Calculated properties

Compound & Space group & Functional & Result \\
\hline
Ir3Co3Ta2 & Pmmm & r2SCAN & 5d orbital population per Ta atom (occupied states) 4.0; centroid of the occupied Ta 5d PDOS (EF = 0) -3.52 eV; 3d orbital population per Co atom (occupied states) 7.8; centroid of the occupied Co 3d PDOS (EF = 0) -2.01 eV; 5d orbital population per Ir atom (occupied states) 7.9; centroid of the occupied Ir 5d PDOS (EF = 0) -3.52 eV \\
ordered LaSn0.5Ge0.5 & P2_1/m & r2SCAN & 5d orbital population per La atom (occupied states) 2.2; centroid of the occupied La 5d PDOS (EF = 0) -1.69 eV; 4f orbital population per La atom (occupied states) 0.1; centroid of the occupied La 4f PDOS (EF = 0) -1.52 eV; 5s orbital population per Sn atom (occupied states) 1.3; centroid of the occupied Sn 5s PDOS (EF = 0) -7.24 eV \\